Compound & Symmetry & System & Theory & Remark & E_vac − E_CBM [eV] & expt. \\
\hline
FeMnF5 & C2/c, #15 & (11-2) facet, top layer 2 F, then F, from the bulk band edges & r²SCAN+U & - & 5.34 & - \\
Ga4MgO7 & C2/c, #15 & (40-1) facet, top layer Ga4MgO7, then Ga4MgO7, from the bulk band edges & DFT-HSE06 & - & 4.11 & - \\
Ho2Cu(SO4)2(TeO3)2 & P-1 & (001) surface, ending in Ho over O, from the bulk band edges & DFT-r2SCAN & 4f levels left out & 5.02 & - \\
PZT 40/60 & Pmm2, #25 & (100) facet, top layer Pb5O5, then Zr2Ti3O10, from the bulk band edges & DFT-r2SCAN & - & 2.54 & - \\
CrScSr3O6 & R-3c, #167 & (10-11) facet, top layer a half layer of Cr, then O, from the bulk band edges & DFT-HSE06 & - & -0.01 & - \\
Nb4O5 & P4_2/nmc, #137 & (001) facet, top layer 2 Nb, then 5 O, from the bulk band edges & DFT-r2SCAN & - & 3.81 & - \\
ordered Mg0.5Zn0.5Se & R3m, #160 & (10-14) facet, top layer a half layer of MgZn, then 2 Se, from the bulk band edges & DFT-HSE06 & - & 3.55 & - \\
Ge2ON2 & Cmc2_1, #36 & (110) facet, top layer GeN, then O, from the bulk band edges & DFT-r2SCAN & - & 3.89 & - \\
Ti2CaO5 & Pbam, #55 & (111) facet, top layer Ca, then 2 O, from the bulk band edges & DFT-HSE06 & - & 3.02 & - \\
cadmium sulfide & P6_3mc, #186 & (11-20) facet, top layer CdS, then CdS, from the bulk band edges & DFT-HSE06 & - & 4.52 & CdS (wurtzite, P63mc): electron affinity 4.73 eV \\
beta-zinc pyrophosphate & - & (010) facet, top layer Zn, then 2 O, from the bulk band edges & DFT-HSE06 & - & 2.13 & - \\
alpha-copper(II) orthovanadate & P-1, #2 & (010) facet, top layer O (out of VO2), then VO (out of VO2) and CuO, from the bulk band edges & DFT-r2SCAN & - & 6.96 & - \\